1. Au3Ca2Sr (1 1 0) in No. 123, 7.7 Å thick layer: HISS (remark: doubtful: it includes the strain energy of another functional's geometry) surface energy 0.6 J/m2
2. Al2Ga2Co3 (0001) in No. 166, 12.8 Å thick layer: HSE06 (remark: doubtful: it includes the strain energy of another functional's geometry) surface energy 1.6 J/m2
3. Sc5YS6 (0 1 0) in No. 12, 11.0 Å thick layer: AM05 (remark: doubtful: it includes the strain energy of another functional's geometry) surface energy 1.1 J/m2
4. Ca6PdBi2 in P-62m, (10-10) surface, 21.7 Å film: r2SCAN surface energy 0.5 J/m2
5. Ba2LaAu in P4mm, (110) surface, 5.5 Å film: PBEsol surface energy 0.5 J/m2
6. KLuO2 in P63/mmc, (11-20) surface, 8.4 Å film: HSE06 surface energy 1.1 J/m2
7. AlCdSbSe (11-20) in No. 160, 10.8 Å thick layer: PBEsol surface energy 0.5 J/m2
8. InCu2 (0 0 1) in No. 63, 4.3 Å thick layer: HSE06 (remark: doubtful: it includes the strain energy of another functional's geometry) surface energy 0.9 J/m2
9. TiGeO4 (0 0 1) in No. 14, 9.8 Å thick layer: PBEsol+U (remark: doubtful: it includes the strain energy of another functional's geometry) surface energy 1.4 J/m2
10. In5PAs3Sb (1 0 0) in No. 44, 8.7 Å thick layer: PET-OMat-S (machine-learned potential) surface energy 0.4 J/m2
11. PtLaSbO6 (11-20) in No. 149, 7.9 Å thick layer: r2SCAN surface energy 1.6 J/m2
12. Cu2CaAs2 (1 0 0) in No. 129, 8.2 Å thick layer: SevenNet-0 (machine-learned potential) surface energy 0.6 J/m2
13. Zn7Hf6 (10-11) in No. 166, 4.4 Å thick layer: r2SCAN surface energy 1.9 J/m2
14. RhLaPF (1 0 0) in No. 129, 3.9 Å thick layer: HSE06 (remark: doubtful: it includes the strain energy of another functional's geometry) surface energy 0.9 J/m2
15. nickel monoboride (NiB) in No. 141, (1 1 0)-oriented surface, 4.1 Å thick layer: TM (remark: doubtful: it includes the strain energy of another functional's geometry) surface energy 2.2 J/m2
16. Rh2LaB2N (1 0 0) in No. 139, 7.7 Å thick layer: PET-OMat-S (machine-learned potential) surface energy 1.6 J/m2
17. Bi3Pd2Sr2 (1 0 0) in No. 12, 5.3 Å thick layer: r²SCAN+SOC (remark: doubtful: it includes the strain energy of another functional's geometry) surface energy 0.4 J/m2
18. Rh3Mn2Si (0 1 0) in No. 65, 12.6 Å thick layer: PBEsol surface energy 1.9 J/m2
19. NpAs in Fm-3m, (001) surface, 5.7 Å film: r2SCAN surface energy 0.6 J/m2
20. Zn3Cu2Ni (1 0 1) in No. 123, 10.4 Å thick layer: r2SCAN surface energy 1.6 J/m2
21. Zr2N2O (0 1 0) in No. 12, 8.5 Å thick layer: LDA (remark: doubtful: it includes the strain energy of another functional's geometry) surface energy 1.5 J/m2
22. AlInBP3 (11-20) in No. 156, 7.4 Å thick layer: LDA (remark: doubtful: it includes the strain energy of another functional's geometry) surface energy 0.6 J/m2
23. InAgAu2Sb (11-20) in No. 156, 4.3 Å thick layer: r²SCAN+SOC (remark: doubtful: it includes the strain energy of another functional's geometry) surface energy 0.6 J/m2
24. IrCr (1 1 0) in No. 123, 5.6 Å thick layer: r2SCAN (remark: doubtful: it includes the strain energy of another functional's geometry) surface energy 2.8 J/m2